r2SCAN+SOC predicts that Ag1 Ga5 Ru4 (space group P4/mmm, tetragonal) has a formation energy of -0.3 eV/atom.